Calculated properties

formula  functional  remark  electron Schottky barrier [eV]  hole Schottky barrier [eV]
VSn2/6H-SiC(000-1) Schottky contact  r2SCAN with HSE06 band edges  this method failed its lab check  1.37  1.54